Simulation summary

Compound  System  Method  Remark  Result
amorphous InGaZnO4 (cooled at 3 K/ps)  Ga atom (bonded to 5 O at 1.89 to 2.14 Å), defect-free, quenched sample 1  LAK on r2SCAN geometries  such values missed their lab check; a learned potential made the glass  quadrupole interaction constant C_Q of the ⁷¹Ga nucleus 10.4 MHz
glassy Ga$_2$O$_3$  Ga atom (bonded to 6 O; 3.52 Å from the defect) at interstitial H (charge +1; as a hydroxyl; nearest metals Ga at 2.3 Å, Ga at 2.4 Å, Ga at 2.4 Å, Ga at 2.8 Å and Ga at 3.0 Å)  r2SCAN  such values missed their lab check; a learned potential made the glass  quadrupole interaction constant C_Q of the ⁷¹Ga nucleus -12.9 MHz; η (EFG) 0.09
amorphous In-Ga-Zn oxide (In:Ga:Zn = 1:3:2)  Ga atom (neighbours O at 1.80, 1.83 and 1.90 Å; H at 1.72 Å; nearest metal Ga at 3.16 Å; 1.72 Å from the defect) at an O vacancy holding one H (charge +1; as H on metal; the missing O was bonded to 2 Ga and 1 Zn; nearest metals Ga at 1.9 Å, Zn at 1.9 Å, Ga at 2.4 Å, Ga at 3.7 Å and Zn at 3.9 Å)  LAK on r2SCAN geometries  such values missed their lab check; a learned potential made the glass  quadrupole interaction constant C_Q of the ⁷¹Ga nucleus -17.5 MHz; η (EFG) 0.81